Relaxed structures from a DFT study of an O vacancy near the interface of ZrO2/SiO2 on Si(001)

They can include metastable forms and reference structures, such as a clean host or a free molecule. Learned potentials proposed many of the starting structures, and made any amorphous part.

A periodic cell (H4O129Si122Zr33, charge +2), relaxed in r2SCAN:
288
Lattice="10.8885 0 0 0 10.8885 0 1.0815 -0.3679 38.1182" pbc="T T T"
O 2.851 2.765 0.132
Si 4.038 3.88 0.109
O 8.331 8.143 0.263
Si 9.466 9.303 0.258
Si 1.593 1.763 0.371
Si 2.013 7.07 0.366
Si 4.118 9.415 0.393
Si 7.502 1.836 0.523
Si 7.219 6.989 0.509
Si 9.198 3.612 0.571
Si 2.84 0.087 1.601
Si 5.668 2.837 1.612
Si 0.256 8.18 1.562
Si 8.478 0.064 1.71
Si 3.065 5.466 1.681
Si 5.641 8.227 1.748
Si 0.108 2.792 1.842
Si 8.336 5.4 1.814
Si 4.282 1.423 2.942
Si 1.585 4.181 3.034
Si 9.802 6.822 2.996
Si 1.544 9.57 2.991
Si 7.043 9.605 3.036
Si 6.923 4.13 3.142
Si 4.347 6.821 3.105
Si 9.786 1.33 3.181
Si 5.637 0.068 4.38
Si 8.349 2.737 4.448
Si 2.939 2.764 4.379
Si 0.235 5.508 4.44
Si 2.92 8.214 4.389
Si 8.412 8.194 4.38
Si 0.26 -0.021 4.496
Si 5.649 5.493 4.537
Si 1.611 1.399 5.785
Si 6.988 1.388 5.785
Si 4.26 4.106 5.802
Si 9.744 4.118 5.771
Si 1.58 6.867 5.782
Si 7.062 6.861 5.803
Si 9.745 9.524 5.798
Si 4.296 9.573 5.753
Si 8.368 0.019 7.135
Si 0.219 2.752 7.15
Si 2.956 0.04 7.172
Si 5.643 2.754 7.159
Si 2.919 5.493 7.155
Si 8.4 5.474 7.178
Si 0.212 8.181 7.18
Si 5.667 8.218 7.152
Si 4.318 1.4 8.535
Si 9.722 1.384 8.49
Si 1.567 4.136 8.507
Si 7.008 4.106 8.512
Si 4.304 6.833 8.505
Si 9.748 6.831 8.549
Si 1.578 9.55 8.51
Si 7.032 9.566 8.519
Si 5.696 0.044 9.899
Si 11.061 -0.001 9.859
Si 8.352 2.727 9.888
Si 2.957 2.802 9.869
Si 5.655 5.467 9.894
Si 11.101 5.464 9.914
Si 2.956 8.201 9.887
Si 8.37 8.194 9.911
Si 1.566 1.396 11.102
Si 9.689 4.106 11.225
Si 1.59 6.84 11.242
Si 4.362 9.549 11.225
Si 7.029 1.376 11.316
Si 4.322 4.122 11.3
Si 6.995 6.832 11.256
Si 9.709 9.555 11.293
Si 2.97 0.102 12.45
Si 11.066 2.672 12.485
Si 2.966 5.531 12.645
Si 8.342 5.472 12.635
Si 11.11 8.186 12.62
Si 8.33 -0.025 12.738
Si 5.681 2.746 12.705
Si 5.686 8.197 12.682
Si 1.532 4.063 13.753
Si 1.673 9.614 13.778
Si 4.283 1.327 13.975
Si 9.786 1.334 13.963
Si 9.74 6.829 13.977
Si 7.014 4.129 14.081
Si 4.252 6.934 14.085
Si 7.005 9.498 14.201
Si 2.623 2.539 15.129
Si 10.947 5.199 15.14
Si 0.559 0.188 15.22
Si 8.731 2.966 15.267
Si 3.275 8.787 15.279
Si 5.1 10.423 15.298
Si 5.843 5.776 15.385
Si 8.252 7.86 15.528
O 1.563 1.403 15.63
O 9.851 4.091 15.704
O 7.062 6.779 15.783
H 0.854 5.827 16.214
O 3.048 3.348 16.457
O 8.19 2.185 16.581
O 11.202 10.24 16.598
H 5.386 -0.03 16.693
O 2.479 8.647 16.721
O 5.1 5.442 16.782
O 8.914 8.11 17
Si 1.283 9.362 17.597
O 6.486 3.586 17.885
Si 2.584 3.394 18.021
O 10.03 5.925 18.014
Si 7.858 2.741 18.083
O 1.064 4.001 18.11
Si 5.317 4.664 18.189
Si 9.782 7.51 18.263
O 11.223 8.248 18.268
O 9.23 3.495 18.538
O 2.658 1.903 18.604
O 3.831 4.213 18.683
Si 10.503 4.519 18.707
O 1.981 10.272 18.721
O 7.425 1.555 19.055
O 5.949 5.58 19.354
Si 2.071 0.764 19.583
O 8.995 7.75 19.674
O 0.569 1.257 19.954
O 6.637 10.117 20.041
Si 7.526 0.572 20.333
O 10.739 4.781 20.266
O 9.122 0.269 20.479
O 2.96 0.572 20.907
Si 6.389 5.212 20.88
Si 10.386 1.027 21.125
O 7.841 4.561 21.12
Si 9.201 8.019 21.277
Zr 5.968 8.839 21.392
O 5.306 4.161 21.507
O 6.37 6.681 21.578
O 10.404 8.964 21.586
O 7.086 1.223 21.734
O 3.272 5.751 21.756
O 10.028 2.42 21.937
Zr 9.731 4.476 21.899
O 4.124 8.234 21.973
O 9.332 6.617 22.134
O 7.866 8.62 22.088
O 2.88 3.133 22.222
Si 3.915 4.359 22.278
O 1.536 7.651 22.261
O 11.031 0.28 22.413
Si 3.014 7.168 22.479
O 5.323 10.333 22.664
Zr 3.187 1.021 22.842
O 11.315 4.81 23.225
Zr 0.679 9.215 23.201
Zr 7.589 6.653 23.416
O 2.566 9.955 23.378
Zr 6.593 0.866 23.643
O 4.906 1.973 23.713
O 1.624 1.797 23.83
O 3.871 4.583 23.934
O 6.478 5.024 23.939
O 8.87 4.877 24.009
Zr 10.439 1.535 24.056
O 8.421 2.011 24.101
O 3.342 7.19 24.148
O 5.886 7.633 24.134
Zr 4.426 9.205 24.247
Zr 1.869 3.817 24.251
Zr 10.435 6.018 24.844
O 11.469 7.828 24.791
O 10.639 10.602 24.847
O 8.734 7.463 24.883
O 6.252 10.145 24.982
Zr 5.034 5.938 25.104
O 3.733 0.305 25.197
Zr 7.534 3.629 25.159
O 10.996 3.081 25.354
O 1.388 5.46 25.586
O 6.605 1.675 25.673
Zr 4.552 2.205 25.875
O 2.721 3.02 26.017
O 5.605 4.015 26.063
Zr 2.145 7.297 26.151
O 3.732 8.738 26.16
O 6.705 6.266 26.457
O 8.599 9.761 26.644
O 3.768 6.001 26.665
O 9.771 5.981 26.72
Zr 6.801 -0.232 26.883
Zr 8.297 7.587 26.897
Zr 10.52 10.405 26.918
O 1.479 0.776 27.012
O 1.295 9.112 27.024
Zr 3.043 10.452 27.048
O 8 3.737 27.078
O 9.929 1.456 27.169
Zr 0.941 2.727 27.265
O 4.731 0.86 27.5
O 6.482 8.816 27.709
Zr 6.495 4.897 28.034
O 9.984 7.94 28.147
O 1.881 6.835 28.218
O 7.281 1.111 28.355
O 10.4 3.917 28.352
O 2.255 3.738 28.489
Zr 8.9 2.472 28.573
O 4.912 3.622 28.592
Zr 3.357 5.446 28.664
O 8.019 6.175 28.703
Zr 9.957 5.864 28.898
O 5.21 6.368 29.025
O 2.827 9.645 29.029
O 10.62 10.327 29.034
Zr 0.849 8.508 29.138
Zr 5.618 1.852 29.408
O 0.873 1.871 29.541
O 7.28 3.428 29.609
Zr 5.791 8.309 29.558
O 5.425 10.479 29.864
O 3.725 1.481 30.067
O 11.047 6.953 30.3
Zr 2.343 2.926 30.4
O 9.232 1.839 30.494
O 2.916 5.05 30.579
O 7.414 8.208 30.564
Zr 3.604 10.334 30.706
Zr 10.88 0.47 30.765
O 9.522 4.646 30.928
O 4.448 8.457 31.114
O 0.963 9.361 31.057
O 5.829 2.483 31.531
Zr 7.907 3.207 31.61
O 1.929 0.871 31.795
O 1.034 3.671 31.869
Si 10.56 4.505 32.143
Si 7.708 8.398 32.137
Zr 11.162 7.882 32.32
O 3.509 3.354 32.383
O 7.053 4.875 32.371
O 9.163 7.84 32.44
O 9.88 0.024 32.48
O 2.414 7.183 32.45
O 7.438 9.936 32.543
Zr 2.499 5.149 32.674
O 11.207 5.816 32.815
O 7.828 1.682 32.892
Si 4.836 2.559 32.851
O 6.505 7.57 32.949
O 3.124 9.795 32.904
Si 8.419 0.206 33.134
O 4.234 1.038 33.084
Si 2.704 0.444 33.177
Zr 4.06 7.95 33.168
O 9.746 3.602 33.267
O 4.738 5.903 33.262
Si 6.378 5.945 33.331
O 11.211 8.713 34.146
O 1.871 0.756 34.497
O 2.368 5.208 34.651
O 8.317 0.037 34.769
O 7.179 5.852 34.754
Si 9.976 3.456 34.906
O 3.377 7.629 35.048
Si 5.082 2.785 35.304
O 11.49 2.895 35.264
O 3.445 2.543 35.475
O 8.801 2.524 35.477
O 9.644 4.926 35.491
O 9.246 7.489 35.483
O 6.214 1.6 35.55
Si 1.924 1.954 35.586
Si 2.402 6.468 35.648
Si 10.746 8.153 35.565
Si 7.812 1.255 35.695
Si 8.495 6.068 35.678
O 11.799 7.008 36.013
O 5.413 3.776 36.628
O 10.787 9.264 36.799
O 1.847 1.279 37.075
O 2.857 5.887 37.114
O 8.063 0.82 37.238
O 7.883 5.989 37.195
H 5.845 9.61 37.299
H 10.797 3.709 37.39
O 4.11 7.909 38.077

A periodic cell (H4O129Si122Zr33, charge +1, net moment 1 μB), relaxed in r2SCAN:
288
Lattice="10.8885 0 0 0 10.8885 0 1.0815 -0.3679 38.1182" pbc="T T T"
O 8.366 8.122 0.231
Si 9.497 9.289 0.278
Si 1.73 1.709 0.415
Si 2.009 7.029 0.411
Si 4.152 9.346 0.433
Si 7.255 6.974 0.527
Si 7.532 1.848 0.595
Si 9.247 3.604 0.626
Si 4.196 3.967 0.558
Si 2.914 0.039 1.648
Si 0.277 8.173 1.574
Si 8.514 0.046 1.71
Si 0.224 2.809 1.833
Si 5.782 2.805 1.831
Si 8.37 5.4 1.843
Si 5.686 8.192 1.777
Si 2.987 5.485 1.855
Si 9.825 6.827 3.042
Si 1.57 9.55 3.032
Si 4.304 1.394 3.053
Si 7.074 9.599 3.071
Si 9.859 1.322 3.167
Si 1.571 4.162 3.189
Si 4.39 6.827 3.188
Si 7.021 4.163 3.273
Si 5.678 0.036 4.436
Si 2.954 8.217 4.432
Si 8.437 8.196 4.408
Si 0.292 -0.025 4.516
Si 2.962 2.748 4.458
Si 8.441 2.724 4.482
Si 0.227 5.526 4.514
Si 5.685 5.502 4.609
Si 1.63 1.381 5.847
Si 7.041 1.385 5.814
Si 9.775 4.112 5.849
Si 1.611 6.872 5.833
Si 9.773 9.524 5.829
Si 4.323 9.563 5.818
Si 4.294 4.101 5.863
Si 7.097 6.875 5.864
Si 2.982 0.032 7.213
Si 8.402 0.014 7.158
Si 0.253 2.746 7.196
Si 5.687 2.745 7.18
Si 2.946 5.492 7.188
Si 8.42 5.472 7.219
Si 0.239 8.184 7.206
Si 5.696 8.216 7.197
Si 9.747 1.379 8.53
Si 1.599 4.136 8.547
Si 4.327 6.829 8.547
Si 4.352 1.398 8.565
Si 7.028 4.103 8.552
Si 9.778 6.831 8.583
Si 1.599 9.546 8.552
Si 7.063 9.572 8.555
Si 5.723 0.044 9.916
Si 11.084 -0.005 9.883
Si 8.373 2.724 9.904
Si 2.992 2.801 9.885
Si 5.675 5.462 9.917
Si 11.125 5.461 9.932
Si 2.976 8.195 9.909
Si 8.398 8.195 9.926
Si 1.592 1.399 11.12
Si 9.709 4.103 11.244
Si 4.381 9.554 11.243
Si 7.05 1.376 11.339
Si 4.344 4.119 11.328
Si 1.608 6.835 11.269
Si 7.018 6.834 11.273
Si 9.73 9.552 11.32
Si 2.994 0.102 12.449
Si 11.083 2.671 12.478
Si 8.363 5.477 12.627
Si 11.13 8.184 12.63
Si 8.347 -0.025 12.747
Si 5.699 2.741 12.714
Si 2.983 5.525 12.654
Si 5.701 8.198 12.677
Si 1.545 4.054 13.761
Si 1.691 9.621 13.785
Si 4.299 1.322 13.988
Si 9.803 1.34 13.973
Si 9.752 6.829 13.989
Si 7.033 4.137 14.078
Si 4.271 6.933 14.087
Si 7.014 9.497 14.206
Si 2.634 2.523 15.114
Si 10.958 5.196 15.13
Si 0.57 0.189 15.204
Si 8.744 2.981 15.239
Si 3.288 8.777 15.268
Si 5.105 10.408 15.3
Si 5.857 5.777 15.356
Si 8.246 7.86 15.508
O 1.58 1.392 15.655
O 9.865 4.092 15.728
O 7.066 6.777 15.81
H 0.867 5.823 16.206
O 3.056 3.345 16.447
O 8.175 2.202 16.556
O 11.196 10.236 16.588
H 5.385 -0.048 16.699
O 2.479 8.63 16.717
O 5.097 5.42 16.75
O 8.907 8.127 16.991
Si 1.277 9.35 17.566
O 6.462 3.57 17.922
Si 2.574 3.395 17.994
O 10.014 5.927 18.003
Si 7.845 2.736 18.051
O 1.05 3.991 18.099
Si 5.293 4.662 18.157
Si 9.772 7.515 18.234
O 11.215 8.248 18.27
O 9.209 3.492 18.541
O 2.653 1.91 18.598
O 3.808 4.223 18.674
Si 10.487 4.515 18.668
O 1.971 10.261 18.704
O 7.435 1.524 19.009
O 5.914 5.597 19.324
Si 2.049 0.758 19.54
O 8.976 7.74 19.655
O 11.433 1.253 19.917
O 6.619 10.099 20.001
O 10.72 4.776 20.238
Si 7.511 0.554 20.285
O 9.102 0.24 20.465
Si 6.346 5.203 20.836
O 2.926 0.566 20.88
Si 10.366 1.013 21.084
O 7.797 4.559 21.098
Si 9.158 8 21.253
Zr 5.935 8.821 21.334
O 5.271 4.145 21.469
O 6.315 6.661 21.561
O 10.344 8.956 21.596
O 7.057 1.211 21.681
O 3.238 5.742 21.73
Zr 9.695 4.465 21.842
O 9.995 2.4 21.908
O 4.097 8.224 21.975
O 9.289 6.599 22.114
O 7.813 8.595 22.059
O 2.837 3.134 22.188
Si 3.886 4.349 22.243
O 1.506 7.651 22.22
O 11.027 0.274 22.372
Si 2.977 7.156 22.454
O 5.287 10.314 22.608
Zr 3.146 1.008 22.798
O 11.274 4.815 23.173
Zr 11.533 9.204 23.173
Zr 7.535 6.609 23.38
O 2.535 9.949 23.362
Zr 6.545 0.85 23.576
O 4.87 1.965 23.648
O 1.592 1.793 23.804
O 3.843 4.57 23.902
O 6.424 4.988 23.932
Zr 10.403 1.525 24
O 8.824 4.839 23.974
O 8.378 1.971 24.073
O 3.293 7.176 24.123
O 5.845 7.593 24.129
Zr 1.834 3.821 24.182
Zr 4.395 9.18 24.201
O 11.408 7.811 24.748
Zr 10.387 5.989 24.799
O 10.61 10.598 24.805
O 8.683 7.409 24.852
O 6.244 10.104 24.904
Zr 7.485 3.597 25.118
Zr 4.993 5.923 25.105
O 3.742 0.278 25.168
O 10.943 3.103 25.285
O 1.347 5.452 25.534
O 6.54 1.637 25.636
Zr 4.502 2.204 25.822
O 2.667 3.028 25.959
O 5.535 4.007 26.088
Zr 2.085 7.296 26.108
O 3.687 8.729 26.126
O 6.659 6.235 26.448
O 8.607 9.716 26.549
O 3.698 6.012 26.643
O 9.756 5.96 26.7
Zr 6.859 10.6 26.771
Zr 8.254 7.522 26.863
Zr 10.506 10.413 26.873
O 1.437 0.795 26.954
O 7.984 3.715 27.008
O 1.24 9.128 26.965
Zr 2.994 10.455 26.994
O 9.908 1.464 27.084
Zr 0.897 2.756 27.16
O 4.527 0.975 27.537
O 6.483 8.815 27.67
Zr 6.427 4.817 28.036
O 9.92 7.931 28.129
O 1.805 6.882 28.168
O 7.292 1.025 28.281
O 10.361 3.881 28.34
O 2.155 3.843 28.388
Zr 8.867 2.448 28.492
Zr 3.355 5.544 28.658
O 7.986 6.142 28.681
O 4.706 3.797 28.87
Zr 9.916 5.847 28.877
O 5.173 6.46 29.005
O 2.709 9.664 28.985
O 10.578 10.345 29.028
Zr 11.658 8.501 29.105
Zr 5.621 1.893 29.168
O 7.291 3.443 29.513
Zr 5.781 8.363 29.53
O 0.949 1.832 29.554
O 5.234 10.436 29.761
Zr 2.275 3.11 30.264
O 10.967 6.972 30.29
O 9.246 1.838 30.435
O 3.795 1.593 30.459
O 2.641 5.225 30.527
O 7.398 8.297 30.563
Zr 3.473 10.195 30.703
Zr 10.861 0.474 30.777
O 9.558 4.606 30.944
O 0.992 9.334 31.047
O 4.382 8.432 31.115
O 5.983 2.3 31.295
Zr 7.921 3.196 31.545
O 1.882 0.745 31.876
Si 4.513 2.183 31.881
O 1.076 3.619 31.894
O 3.676 3.503 32.121
Si 7.699 8.428 32.14
Si 10.599 4.469 32.16
O 7.023 4.834 32.332
Zr 11.157 7.859 32.315
O 9.156 7.869 32.434
O 9.827 0.058 32.51
O 2.434 7.202 32.522
O 7.404 9.949 32.602
Zr 2.561 5.177 32.67
O 11.245 5.802 32.786
O 7.831 1.743 32.88
O 6.503 7.55 32.919
O 3.223 9.799 33.034
O 4.198 1.157 33.076
Si 8.361 0.257 33.17
Si 2.714 0.426 33.23
Zr 4.096 7.94 33.242
O 9.792 3.592 33.3
O 4.747 5.891 33.274
Si 6.393 5.918 33.31
O 11.221 8.708 34.139
O 1.964 0.819 34.574
O 2.354 5.194 34.646
O 7.218 5.845 34.719
O 8.119 0.157 34.808
Si 9.959 3.479 34.942
O 3.416 7.577 35.095
O 11.464 2.882 35.335
O 8.728 2.601 35.493
O 9.674 4.961 35.5
O 9.258 7.508 35.467
O 3.449 2.712 35.559
Si 10.765 8.158 35.573
O 6.064 1.796 35.72
Si 1.931 2.013 35.655
Si 8.506 6.09 35.686
Si 2.407 6.43 35.682
Si 7.702 1.378 35.774
O 11.813 7.003 36.007
Si 4.847 2.648 36.371
O 10.817 9.264 36.804
O 1.963 1.294 37.118
O 5.503 3.976 37.059
O 2.849 5.84 37.145
O 7.894 6.006 37.193
O 7.97 0.936 37.299
H 5.852 9.545 37.321
H 10.757 3.719 37.419
O 4.267 2.211 37.984
O 4.141 7.839 38.109

A periodic cell (H4O129Si122Zr33, charge +1, net moment 1 μB), relaxed in r2SCAN:
288
Lattice="10.8885 0 0 0 10.8885 0 1.0815 -0.3679 38.1182" pbc="T T T"
O 2.848 2.754 0.109
Si 4.035 3.872 0.128
O 8.325 8.135 0.238
Si 9.461 9.298 0.271
Si 1.591 1.756 0.382
Si 2.006 7.069 0.384
Si 4.109 9.408 0.407
Si 7.495 1.829 0.541
Si 7.213 6.987 0.519
Si 9.188 3.604 0.586
Si 2.832 0.081 1.603
Si 5.662 2.83 1.611
Si 0.248 8.176 1.56
Si 8.474 0.056 1.711
Si 3.06 5.462 1.678
Si 0.106 2.786 1.841
Si 8.327 5.399 1.814
Si 5.636 8.22 1.75
Si 4.277 1.417 2.949
Si 1.58 4.178 3.041
Si 9.796 6.818 3.003
Si 1.537 9.563 2.997
Si 7.037 9.6 3.044
Si 6.917 4.125 3.146
Si 4.343 6.813 3.111
Si 9.783 1.324 3.184
Si 5.631 0.062 4.38
Si 8.345 2.73 4.442
Si 2.933 2.761 4.375
Si 0.232 5.506 4.438
Si 2.916 8.207 4.385
Si 8.407 8.19 4.378
Si 0.255 -0.025 4.496
Si 5.646 5.489 4.537
Si 1.608 1.395 5.787
Si 6.984 1.384 5.786
Si 4.255 4.101 5.804
Si 9.738 4.113 5.77
Si 1.575 6.864 5.785
Si 7.059 6.857 5.806
Si 9.739 9.521 5.8
Si 4.29 9.566 5.756
Si 8.363 0.016 7.13
Si 0.214 2.748 7.144
Si 5.663 8.214 7.148
Si 2.952 0.036 7.168
Si 5.639 2.75 7.154
Si 2.914 5.49 7.151
Si 8.397 5.469 7.173
Si 0.208 8.177 7.176
Si 4.314 1.395 8.535
Si 9.718 1.38 8.489
Si 1.562 4.133 8.505
Si 7.003 4.102 8.51
Si 4.298 6.829 8.505
Si 9.745 6.826 8.549
Si 1.574 9.547 8.511
Si 7.028 9.563 8.518
Si 5.693 0.041 9.893
Si 11.057 -0.004 9.852
Si 8.349 2.724 9.879
Si 2.954 2.799 9.86
Si 5.651 5.464 9.886
Si 11.098 5.46 9.909
Si 2.952 8.197 9.881
Si 8.367 8.191 9.903
Si 1.562 1.394 11.098
Si 9.685 4.101 11.223
Si 1.586 6.836 11.241
Si 4.356 9.548 11.223
Si 7.026 1.374 11.312
Si 4.318 4.119 11.296
Si 6.991 6.829 11.252
Si 9.705 9.552 11.29
Si 2.966 0.1 12.438
Si 11.061 2.669 12.474
Si 2.964 5.527 12.638
Si 8.339 5.472 12.62
Si 11.107 8.185 12.612
Si 8.327 -0.026 12.73
Si 5.677 2.743 12.694
Si 5.682 8.193 12.671
Si 1.53 4.056 13.749
Si 1.668 9.616 13.775
Si 4.278 1.325 13.967
Si 9.782 1.335 13.962
Si 9.734 6.828 13.972
Si 7.011 4.128 14.073
Si 4.252 6.928 14.083
Si 7.002 9.494 14.194
Si 2.621 2.532 15.116
Si 10.94 5.195 15.123
Si 0.556 0.189 15.206
Si 8.726 2.971 15.249
Si 3.273 8.782 15.263
Si 5.093 10.415 15.283
Si 5.844 5.773 15.369
Si 8.244 7.858 15.514
O 1.563 1.399 15.637
O 9.845 4.093 15.71
O 7.058 6.777 15.793
H 0.843 5.823 16.202
O 3.049 3.34 16.453
O 8.182 2.194 16.574
O 11.197 10.246 16.595
H 5.372 -0.038 16.681
O 2.479 8.649 16.716
O 5.109 5.427 16.775
O 8.908 8.109 16.995
Si 1.28 9.364 17.58
O 6.477 3.569 17.921
Si 2.583 3.393 18.009
O 10.027 5.928 18.024
Si 7.86 2.735 18.074
O 1.063 3.998 18.111
Si 5.312 4.66 18.183
Si 9.78 7.516 18.25
O 11.22 8.254 18.266
O 9.226 3.495 18.544
O 2.656 1.907 18.611
O 3.824 4.215 18.681
Si 10.501 4.517 18.697
O 1.975 10.269 18.718
O 7.451 1.536 19.046
O 5.939 5.581 19.354
Si 2.065 0.76 19.573
O 8.998 7.755 19.673
O 11.451 1.253 19.954
O 6.636 10.114 20.045
Si 7.528 0.57 20.332
O 10.736 4.771 20.264
O 9.12 0.256 20.505
O 2.95 0.57 20.905
Si 6.382 5.207 20.874
Si 10.388 1.022 21.128
O 7.834 4.56 21.127
Si 9.199 8.015 21.273
Zr 5.966 8.832 21.385
O 5.301 4.157 21.508
O 6.362 6.674 21.58
O 10.396 8.962 21.604
O 7.077 1.227 21.728
O 3.267 5.749 21.759
O 10.028 2.414 21.944
Zr 9.73 4.473 21.89
O 4.121 8.232 21.981
O 9.33 6.613 22.132
O 7.86 8.611 22.087
O 2.873 3.132 22.223
Si 3.91 4.356 22.278
O 1.532 7.648 22.267
O 11.043 0.279 22.416
Si 3.01 7.165 22.483
O 5.325 10.326 22.662
Zr 3.179 1.018 22.835
O 11.31 4.805 23.227
Zr 0.677 9.214 23.208
Zr 7.585 6.645 23.412
O 2.567 9.952 23.382
Zr 6.589 0.864 23.636
O 4.9 1.966 23.709
O 1.625 1.795 23.836
O 3.868 4.579 23.934
O 6.474 5.018 23.941
O 8.866 4.874 24.013
Zr 10.438 1.534 24.057
O 8.418 2.006 24.102
O 5.884 7.626 24.139
O 3.339 7.186 24.152
Zr 4.427 9.202 24.247
Zr 1.865 3.814 24.253
Zr 10.431 6.016 24.843
O 11.466 7.827 24.797
O 10.635 10.6 24.849
O 8.729 7.458 24.882
O 6.252 10.143 24.98
Zr 5.031 5.933 25.106
O 3.734 0.3 25.203
Zr 7.531 3.625 25.16
O 10.994 3.076 25.358
O 1.384 5.458 25.586
O 6.601 1.672 25.67
Zr 4.549 2.199 25.873
O 2.719 3.018 26.02
O 5.602 4.011 26.066
Zr 2.143 7.293 26.155
O 3.73 8.735 26.162
O 6.702 6.264 26.46
O 8.598 9.759 26.645
O 3.766 5.997 26.666
O 9.77 5.981 26.72
Zr 6.8 -0.231 26.882
Zr 8.295 7.584 26.898
Zr 10.52 10.402 26.922
O 1.479 0.772 27.014
O 1.295 9.11 27.028
O 7.999 3.735 27.078
Zr 3.043 10.448 27.053
O 9.928 1.452 27.173
Zr 0.941 2.723 27.271
O 4.73 0.859 27.502
O 6.476 8.819 27.71
Zr 6.495 4.894 28.037
O 9.983 7.939 28.148
O 1.882 6.834 28.22
O 7.279 1.112 28.354
O 10.399 3.917 28.351
O 2.254 3.737 28.491
Zr 8.9 2.471 28.577
O 4.911 3.625 28.598
Zr 3.357 5.443 28.67
O 8.018 6.174 28.703
Zr 9.957 5.863 28.902
O 5.21 6.369 29.025
O 2.827 9.645 29.035
O 10.619 10.326 29.035
Zr 0.847 8.506 29.144
Zr 5.618 1.852 29.415
O 0.872 1.87 29.539
O 7.281 3.428 29.609
Zr 5.786 8.311 29.561
O 5.427 10.485 29.871
O 3.721 1.482 30.062
O 11.048 6.95 30.298
Zr 2.342 2.927 30.405
O 9.233 1.839 30.492
O 2.913 5.049 30.58
O 7.409 8.207 30.563
Zr 3.605 10.338 30.714
Zr 10.879 0.469 30.769
O 9.523 4.647 30.926
O 4.445 8.459 31.114
O 0.957 9.359 31.059
O 5.824 2.487 31.53
Zr 7.905 3.209 31.615
O 1.926 0.87 31.794
O 1.031 3.67 31.87
Si 10.556 4.504 32.146
Si 7.707 8.395 32.138
Zr 11.163 7.883 32.334
O 3.507 3.352 32.381
O 7.049 4.879 32.364
O 2.413 7.18 32.45
O 9.163 7.836 32.43
O 9.877 0.026 32.479
O 7.439 9.933 32.541
Zr 2.498 5.146 32.685
O 11.206 5.815 32.816
O 7.823 1.678 32.88
Si 4.835 2.56 32.86
O 6.504 7.569 32.949
O 3.118 9.794 32.902
Si 8.416 0.205 33.138
O 4.231 1.034 33.069
Si 2.7 0.444 33.179
Zr 4.055 7.948 33.179
O 9.739 3.602 33.264
O 4.736 5.903 33.26
Si 6.377 5.944 33.335
O 11.199 8.717 34.149
O 1.865 0.753 34.495
O 2.371 5.21 34.653
O 8.312 0.038 34.768
O 7.177 5.847 34.752
Si 9.97 3.454 34.91
O 3.37 7.626 35.045
Si 5.078 2.781 35.321
O 11.486 2.89 35.254
O 6.209 1.591 35.542
O 3.439 2.538 35.459
O 8.79 2.521 35.463
O 9.639 4.925 35.486
O 9.238 7.486 35.471
Si 1.918 1.948 35.594
Si 10.736 8.155 35.575
Si 7.807 1.251 35.707
Si 8.489 6.067 35.688
Si 2.397 6.466 35.661
O 11.789 7.001 35.995
O 5.41 3.768 36.632
O 10.784 9.261 36.803
O 1.844 1.273 37.075
O 2.848 5.89 37.12
O 8.065 0.82 37.241
O 7.876 5.987 37.196
H 5.839 9.604 37.312
H 10.771 3.688 37.393
O 4.103 7.904 38.069
